First-principles data

Crystal; Symmetry; System; Functional; Remark; Energy relative to the R3m order with 43% unlike pairs [meV/atom]
rhombohedral Al4Ga3P7; R3m, No. 160; R3m-ordered, unlike-pair fraction 14%; revPBE+D3(BJ); doubtful: it includes the strain energy of another functional's geometry; -0.792
rhombohedral Al7As3P4; R3m, No. 160; R3m-ordered, unlike-pair fraction 14%; r²SCAN; doubtful: it includes the strain energy of another functional's geometry; 0.003